DFT results

- InGaZnO₄ in the amorphous phase, O atom (of a hydroxyl; neighbours Ga at 1.84 Å (which has 4 O), In at 2.12 Å (5 O); H at 1.042 Å; 1.04 Å from the defect) at interstitial H (charge +1; as a hydroxyl; nearest metals Ga at 2.3 Å, In at 2.7 Å, In at 2.8 Å, Ga at 2.8 Å and In at 3.0 Å): r2SCAN with half a core hole (remark: such values missed their lab check; a learned potential made the glass) shift of the onset of the O K-edge absorption (relative to the same atom without the defect) 1.68 eV, shift of the centroid of the O K-edge absorption (relative to the same atom without the defect) 1.38 eV
- Ga₂O₃ in the amorphous phase, O atom (of a hydroxyl; neighbours Ga at 2.01 Å (which has 5 O), Ga at 2.07 Å (5 O); H at 0.974 Å; 0.97 Å from the defect) at interstitial H (charge +1; as a hydroxyl; nearest metals Ga at 2.5 Å, Ga at 2.6 Å, Ga at 2.6 Å, Ga at 3.2 Å and Ga at 3.3 Å): r2SCAN with a full core hole (remark: such values missed their lab check; a learned potential made the glass) shift of the onset of the O K-edge absorption (relative to the same atom without the defect) 1.40 eV, shift of the centroid of the O K-edge absorption (relative to the same atom without the defect) 0.60 eV
- amorphous InGaZnO_x (In/Ga/Zn molar ratio 10/1/1), O atom (neighbours Zn at 1.99 Å (which has 4 O), In at 2.17 Å (5 O), In at 2.28 Å (6 O), In at 2.38 Å (6 O); 2.6 Å from the defect) at an O vacancy (charge +2; the missing O was bonded to 3 In; nearest metals In at 2.4 Å, In at 2.6 Å, In at 2.9 Å, In at 2.9 Å and Zn at 3.2 Å): r2SCAN with half a core hole (remark: such values missed their lab check; a learned potential made the glass) shift of the onset of the O K-edge absorption (relative to the same atom without the defect) -0.26 eV, shift of the centroid of the O K-edge absorption (relative to the same atom without the defect) -0.57 eV
- amorphous In-Ga-Zn oxide (In:Ga:Zn = 5:1:6), O atom (neighbours Zn at 2.00 Å (which has 3 O), In at 2.09 Å (5 O), Zn at 2.17 Å (5 O), Zn at 2.19 Å (4 O); 2.9 Å from the defect) at an O vacancy (charge 0; the missing O was bonded to 2 In and 2 Zn; nearest metals In at 1.6 Å, Zn at 1.8 Å, Zn at 2.1 Å, In at 2.3 Å and Ga at 3.7 Å): r2SCAN with half a core hole (remark: such values missed their lab check; a learned potential made the glass) shift of the onset of the O K-edge absorption (relative to the same atom without the defect) -0.54 eV, shift of the centroid of the O K-edge absorption (relative to the same atom without the defect) -0.01 eV
- amorphous In-Ga mixed oxide with a molar In-to-Ga ratio of 3:1, O atom (neighbours In at 2.04 Å (which has 4 O), In at 2.06 Å (5 O), In at 2.09 Å (5 O); 2.54 Å from the defect) at an O vacancy (charge 0; the missing O was bonded to 2 In and 1 Ga; nearest metals Ga at 1.6 Å, In at 2.2 Å, In at 2.6 Å, Ga at 3.0 Å and In at 3.6 Å): r2SCAN with half a core hole (remark: such values missed their lab check; a learned potential made the glass) shift of the onset of the O K-edge absorption (relative to the same atom without the defect) -0.43 eV, shift of the centroid of the O K-edge absorption (relative to the same atom without the defect) 0.10 eV
- amorphous In-Zn mixed oxide with a molar In-to-Zn ratio of 1:3, O atom (neighbours Zn at 1.89 Å (which has 4 O), Zn at 1.98 Å (5 O), In at 2.13 Å (6 O), In at 2.22 Å (4 O); 3.19 Å from the defect) at an O vacancy (charge 0; the missing O was bonded to 2 In and 2 Zn; nearest metals Zn at 1.5 Å, In at 1.9 Å, In at 2.4 Å, Zn at 2.6 Å and Zn at 3.0 Å): LAK with a full core hole on r2SCAN geometries (remark: such values missed their lab check; a learned potential made the glass; it may ionize in a larger cell; includes a lasting rearrangement of the glass) shift of the onset of the O K-edge absorption (relative to the same atom without the defect) -0.21 eV, shift of the centroid of the O K-edge absorption (relative to the same atom without the defect) 0.10 eV
- amorphous In-Ga oxide (In:Ga = 1:1), O atom (neighbours Ga at 1.84 Å (which has 4 O), Ga at 2.01 Å (5 O), In at 2.08 Å (6 O); 2.77 Å from the defect) at an O vacancy (charge +2; the missing O was bonded to 2 In and 1 Ga; nearest metals In at 2.1 Å, In at 2.4 Å, Ga at 2.6 Å, Ga at 3.6 Å and In at 3.7 Å): r2SCAN with half a core hole (remark: such values missed their lab check; a learned potential made the glass; includes a lasting rearrangement of the glass) shift of the onset of the O K-edge absorption (relative to the same atom without the defect) -0.65 eV, shift of the centroid of the O K-edge absorption (relative to the same atom without the defect) -0.18 eV
- amorphous InGaZnO_x (In/Ga/Zn molar ratio 5/1/3), O atom (of a hydroxyl; neighbours Ga at 1.92 Å (which has 4 O), Zn at 2.04 Å (4 O), In at 2.47 Å (6 O); H at 1.002 Å; 1.0 Å from the defect) at interstitial H (charge +1; as a hydroxyl; nearest metals Zn at 2.2 Å, Ga at 2.4 Å, In at 2.5 Å, In at 2.8 Å and In at 2.9 Å): r2SCAN with half a core hole (remark: such values missed their lab check; a learned potential made the glass) shift of the onset of the O K-edge absorption (relative to the same atom without the defect) 2.15 eV, shift of the centroid of the O K-edge absorption (relative to the same atom without the defect) 1.18 eV
- amorphous InGaZnO_x (In/Ga/Zn molar ratio 1/2/1), O atom (of a hydroxyl; neighbours In at 2.21 Å (which has 6 O), In at 2.25 Å (5 O); H at 0.977 Å; 0.98 Å from the defect) at interstitial H (charge +1; as a hydroxyl; nearest metals Ga at 2.4 Å, In at 2.6 Å, In at 2.7 Å, In at 2.9 Å and In at 3.0 Å): LAK with a full core hole on r2SCAN geometries (remark: such values missed their lab check; a learned potential made the glass) shift of the onset of the O K-edge absorption (relative to the same atom without the defect) 1.40 eV, shift of the centroid of the O K-edge absorption (relative to the same atom without the defect) 1.01 eV
- amorphous InGaZnO_x (In/Ga/Zn molar ratio 3/1/1), O atom (neighbours In at 2.10 Å (which has 5 O), In at 2.16 Å (4 O), In at 2.26 Å (6 O), In at 2.45 Å (6 O); 2.27 Å from the defect) at an O vacancy (charge +2; the missing O was bonded to 3 In; nearest metals In at 2.1 Å, In at 2.2 Å, In at 2.3 Å, In at 3.2 Å and In at 3.3 Å): r2SCAN with a full core hole (remark: such values missed their lab check; a learned potential made the glass) shift of the onset of the O K-edge absorption (relative to the same atom without the defect) -0.53 eV, shift of the centroid of the O K-edge absorption (relative to the same atom without the defect) -0.01 eV
- amorphous InGaZnO_x (In/Ga/Zn molar ratio 1/1/2), O atom (of a hydroxyl; neighbours Zn at 1.96 Å (which has 4 O), In at 2.13 Å (5 O); H at 0.979 Å; 0.98 Å from the defect) at interstitial H (charge +1; as a hydroxyl; nearest metals Zn at 2.3 Å, In at 2.5 Å, Zn at 2.6 Å, In at 2.7 Å and Zn at 3.2 Å): LAK with a full core hole on r2SCAN geometries (remark: such values missed their lab check; a learned potential made the glass) shift of the onset of the O K-edge absorption (relative to the same atom without the defect) 2.17 eV, shift of the centroid of the O K-edge absorption (relative to the same atom without the defect) 1.14 eV
- amorphous InGaZnO_x (In/Ga/Zn molar ratio 2/1/1), O atom (of those within 4 Å) whose 1s level changes most at an O vacancy (charge 0): r2SCAN with a full core hole (remark: such values missed their lab check; a learned potential made the glass; some sites may ionize in a larger cell; some sites include a lasting rearrangement of the glass) shift of the onset of the O K-edge absorption (relative to the same atom without the defect, mean over 16 sites) -0.30 eV, shift of the onset of the O K-edge absorption (relative to the same atom without the defect, lowest of 16 sites) -1.14 eV, shift of the onset of the O K-edge absorption (relative to the same atom without the defect, highest of 16 sites) 0.25 eV, scatter (1σ) of the shift of the onset of the O K-edge absorption (over 16 sites) 0.32 eV, shift of the onset of the O K-edge absorption (relative to the same atom without the defect, mean over the 3 sites where it's bonded to 2 In and 1 Ga) -0.36 eV, shift of the onset of the O K-edge absorption (relative to the same atom without the defect, mean over the 4 sites where it's bonded to 2 In and 1 Zn) -0.64 eV
- amorphous InGaZnO_x (In/Ga/Zn molar ratio 1/3/6), O atom (neighbours Ga at 1.85 Å (which has 3 O), Zn at 1.99 Å (4 O), In at 2.17 Å (5 O); 2.41 Å from the defect) at an O vacancy (charge 0; the missing O was bonded to 1 In, 2 Ga and 1 Zn; nearest metals Ga at 1.7 Å, Ga at 1.7 Å, Zn at 1.8 Å, In at 2.7 Å and Ga at 3.2 Å): r2SCAN with half a core hole (remark: such values missed their lab check; a learned potential made the glass) shift of the onset of the O K-edge absorption (relative to the same atom without the defect) -0.45 eV, shift of the centroid of the O K-edge absorption (relative to the same atom without the defect) -0.20 eV
- amorphous InGaZnO_x (In/Ga/Zn molar ratio 1/3/2), O atom (neighbours Ga at 1.85 Å (which has 4 O), In at 2.14 Å (4 O), Zn at 2.14 Å (4 O), Zn at 2.16 Å (5 O); 2.4 Å from the defect) at an O vacancy (charge +2; the missing O was bonded to 1 In, 1 Ga and 2 Zn; nearest metals In at 2.4 Å, Zn at 2.5 Å, Zn at 2.8 Å, Ga at 3.0 Å and Ga at 3.3 Å): r2SCAN with a full core hole (remark: such values missed their lab check; a learned potential made the glass) shift of the onset of the O K-edge absorption (relative to the same atom without the defect) 0.07 eV, shift of the centroid of the O K-edge absorption (relative to the same atom without the defect) -0.09 eV
- amorphous InGaZnO_x (In/Ga/Zn molar ratio 4/2/3), O atom (neighbours Ga at 1.82 Å (which has 4 O), Ga at 1.85 Å (4 O), In at 2.07 Å (5 O); 2.33 Å from the defect) at an O vacancy (charge +2; the missing O was bonded to 2 In, 1 Ga and 1 Zn; nearest metals Ga at 2.0 Å, In at 2.1 Å, In at 2.5 Å, Zn at 2.6 Å and Zn at 3.2 Å): r2SCAN with half a core hole (remark: such values missed their lab check; a learned potential made the glass) shift of the onset of the O K-edge absorption (relative to the same atom without the defect) 0.25 eV, shift of the centroid of the O K-edge absorption (relative to the same atom without the defect) 0.43 eV
- amorphous InGaZnO_x (In/Ga/Zn molar ratio 2/1/2), O atom (of a hydroxyl; neighbours Zn at 1.97 Å (which has 5 O), In at 2.25 Å (6 O); H at 0.983 Å; 0.98 Å from the defect) at interstitial H (charge +1; as a hydroxyl; nearest metals Ga at 2.3 Å, Zn at 2.5 Å, In at 2.5 Å, Ga at 2.6 Å and Zn at 2.9 Å): LAK with a full core hole on r2SCAN geometries (remark: such values missed their lab check; a learned potential made the glass) shift of the onset of the O K-edge absorption (relative to the same atom without the defect) 1.84 eV, shift of the centroid of the O K-edge absorption (relative to the same atom without the defect) 0.90 eV
- amorphous In-Zn oxide (In:Zn = 1:1), O atom (neighbours Zn at 1.93 Å (which has 4 O), In at 2.08 Å (5 O), Zn at 2.12 Å (4 O), In at 2.24 Å (6 O); 2.93 Å from the defect) at an O vacancy (charge +2; the missing O was bonded to 1 In and 3 Zn; nearest metals Zn at 2.3 Å, Zn at 2.3 Å, Zn at 2.5 Å, In at 2.5 Å and Zn at 3.0 Å): LAK with a full core hole on r2SCAN geometries (remark: such values missed their lab check; a learned potential made the glass) shift of the onset of the O K-edge absorption (relative to the same atom without the defect) -0.07 eV, shift of the centroid of the O K-edge absorption (relative to the same atom without the defect) 0.13 eV
- amorphous InGaZnO_x (In/Ga/Zn molar ratio 4/1/1), O atom (of a hydroxyl; neighbours In at 2.07 Å (which has 5 O), In at 2.16 Å (6 O); H at 0.999 Å; 1.0 Å from the defect) at interstitial H (charge +1; as a hydroxyl; nearest metals In at 2.7 Å, In at 2.8 Å, In at 2.9 Å, In at 3.0 Å and In at 3.1 Å): r2SCAN with half a core hole (remark: such values missed their lab check; a learned potential made the glass; includes a lasting rearrangement of the glass) shift of the onset of the O K-edge absorption (relative to the same atom without the defect) 2.38 eV, shift of the centroid of the O K-edge absorption (relative to the same atom without the defect) 1.72 eV
- In₂O₃ in the amorphous phase, O atom (neighbours In at 2.03 Å (which has 5 O), In at 2.19 Å (6 O), In at 2.21 Å (6 O), In at 2.22 Å (5 O); 2.58 Å from the defect) at an O vacancy (charge +2; the missing O was bonded to 4 In; nearest metals In at 1.9 Å, In at 2.3 Å, In at 2.6 Å, In at 2.8 Å and In at 3.0 Å): r2SCAN with half a core hole (remark: such values missed their lab check; a learned potential made the glass) shift of the onset of the O K-edge absorption (relative to the same atom without the defect) -0.19 eV, shift of the centroid of the O K-edge absorption (relative to the same atom without the defect) -0.40 eV